- pair of neutral K and Zn atoms in vacuum, lowest state found, a positive value means Zn is the positive end of the dipole: scalar-relativistic r²SCAN dipole moment (1.1 Å apart) -5.79 D, dipole moment (1.2 Å apart) -6.22 D, dipole moment (1.3 Å apart) -6.52 D, dipole moment (1.4 Å apart) -6.73 D, dipole moment (1.5 Å apart) -6.86 D, dipole moment (1.6 Å apart) -6.93 D
- gaseous FeI2, name: iron diiodide: ωB97X-D3(BJ) Fe-I distance (center to ligand) 2.463 Å, I-Fe-I angle 180 degrees
- clean Ru(0001) surface, reaction Ru(acac)2(CO)2 → Ru(acac)2(CO)* + CO* (Ru(acac)2(CO)2 = bis(acetylacetonato)dicarbonylruthenium) at a full inhibitor layer of (dimethylamino)trimethylsilane (bound by SiMe3(NMe2) → SiC5H14N* + ½ H2; 1.9 per nm²), less one molecule per cell,, 1.57 nm² surface unit cell: optB88-vdW//r²SCAN+rVV10 (remark: not checked against measurements; from a constrained structure, not a true saddle; the inhibitors move aside, over an unknown barrier) transition-state energy (relative to the separated reactants) -2.62 eV, shift of the transition-state energy by the inhibitor (inhibited less uninhibited surface, each at its best site) 0.25 eV
- gas-phase dissociation Si(CH2SiMe3)Cl3 → SiCl3 + CH2SiMe3: r²SCAN-D4//ωB97X-D3(BJ) (remark: not checked against measurements) bond dissociation energy at 0 K 3.71 eV
- F⁻ + MoO2⁺ ion-pair channel of gas-phase MoO2F under electron impact: ωB97M-V//ωB97X-D3(BJ) (remark: not checked against measurements) thermochemical threshold energy at 0 K 11.15 eV
- SiO2 (P3121), α-quartz phase, tensile loading in the [10-11] direction, remaining stresses relaxed to zero: r²SCAN (remark: the indices depend on the axes' setting, which may be turned 180° about c from the usual one) strain energy (at 1% tensile strain) 0.3 meV/atom, strain energy (at 2.5% tensile strain) 1.7 meV/atom, strain energy (at 5% tensile strain) 6.9 meV/atom, strain energy (at 7.5% tensile strain) 15.6 meV/atom, strain energy (at 8.8% tensile strain) 22.1 meV/atom, strain energy (at 10% tensile strain) 30.7 meV/atom
- zinc-blende GeSi, interstitial Cu atom (Cu_i): HSE06 (remark: a lower state may be missing; a less sure level; may be too deep; less sure for a partly filled d or f shell; this method missed its lab check) transition level above valence band (+1/0) 0.91 eV, transition level below conduction band (+1/0) 0.18 eV
- (0001)-oriented WZ AlN between two shorted SrRuO3(001) electrodes terminated by RuO2 planes, 8 cation planes thick, cubic perovskite SrRuO3 strained to fit the film, single domain: r²SCAN+rVV10 (remark: not checked against measurements; an electrode reconstructed; an interface reacted; sensitive to spin) out-of-plane electric field in the film (negative if it opposes the polarization) -5.1 MV/cm
- a-In–Ga–Zn–O with cation ratio In:Ga:Zn = 4:2:3, 12 O atoms (those within 4 Å of the defect) at interstitial H (charge -1; as H on metal; nearest metals In at 1.9 Å, In at 1.9 Å, Ga at 2.8 Å, Ga at 2.9 Å and In at 3.2 Å): r²SCAN (remark: not checked against measurements; a learned potential made the glass; usually not the lowest form at this charge; without the cell's charged background, about 0.2 eV higher per unit of positive charge) mean initial-state O 1s binding-energy shift (relative to the same atoms without the defect) -0.15 eV
- gaseous Rh(PH3), name: (phosphine)rhodium: CCSD(T)//ωB97X-D3(BJ) (remark: not checked against measurements) vertical ionization energy 7.10 eV, adiabatic ionization energy 6.93 eV, vertical electron affinity 0.35 eV
- Al3Zr (I4/mmm), vacancy on the Al sublattice (V_Al), Al3Zr-type structure: r²SCAN (remark: this method missed its lab check on diffusion in compounds) migration barrier (in the basal plane) 1.02 eV, activation energy of diffusion, formation plus migration (in the basal plane, stoichiometric crystal at 300 °C) 2.58 eV, migration barrier counted from the lowest metastable state on its path (in the basal plane) 0.87 eV, migration barrier (along c) 1.20 eV, activation energy of diffusion, formation plus migration (along c, stoichiometric crystal at 300 °C) 2.76 eV
- the Si adatom on Si-terminated MnP-type NiSi(101), top atoms shifted to the lowest form found in the cut's own cell: PBEsol + transition-state theory with r²SCAN vibrations (remark: the same calculation in r2SCAN missed its lab check on pure metals' adatoms; the barrier is too low for transition-state theory; this form of the face wouldn't be stable in equilibrium) log10 of the defect's own diffusion coefficient in cm²/s at 300 °C (along [010]) -2.9